First-principles data

ordered In0.2Al0.8P0.6As0.4 (R3m, rhombohedral) by PBEsol+D3(BJ) -> orientationally averaged effective hole mass (harmonic average) 0.310 m_0
AgAuAl2Se4 (silver gold aluminum selenide) (I-4, tetragonal) by r²SCAN -> orientationally averaged effective hole mass (harmonic average) 0.422 m_0, maximum phonon frequency at Γ (simulation cell) 354.3 cm^-1
Mg3HfTi2Ir3Al3 (Imm2) by LAK (remark: doubtful) -> orientationally averaged effective hole mass (harmonic average) 0.725 m_0
Fr2KScBr2Cl4 (I4/mmm, tetragonal) by AM05 (remark: doubtful) -> orientationally averaged effective hole mass (harmonic average) 2.110 m_0
KTl2InF4 (potassium thallium indium fluoride) (Pm, monoclinic) by rev-vdW-DF2 (remark: doubtful: it relaxed to a cell whose proportions differ from the given one's by over 8%) -> orientationally averaged effective hole mass (harmonic average) 1.072 m_0
NaAg3HfS4 (sodium silver hafnium sulfide) (P-43m, cubic) by r²SCAN -> orientationally averaged effective hole mass (harmonic average) 0.770 m_0
Mg2Cd3S4Se (Imm2) by GGA-PBEsol -> orientationally averaged effective hole mass (harmonic average) 0.436 m_0, arithmetic mean of the Voigt and Reuss shear moduli 17.04 GPa, Young's modulus (Voigt–Reuss–Hill average) 46.52 GPa, ν_VRH 0.365, polycrystalline longitudinal sound velocity 4.465 km/s
BaLaAuTe3 (P21/m) by GGA-PBEsol -> orientationally averaged effective hole mass (harmonic average) 0.502 m_0
ordered AgAlS0.5Se1.5 (C2, monoclinic) by SOGGA11 -> orientationally averaged effective hole mass (harmonic average) 1.062 m_0
Cd4SbAsCl2 (I-4, tetragonal) by v2-sregTM (remark: doubtful) -> orientationally averaged effective hole mass (harmonic average) 1.459 m_0
In3BP4 (P-4m2, tetragonal) by TM (remark: doubtful: the gap is so narrow that the bands may be inverted) -> orientationally averaged effective hole mass (harmonic average) 0.167 m_0
Tl2FBr (R-3m, rhombohedral) by LDA -> orientationally averaged effective hole mass (harmonic average) 0.379 m_0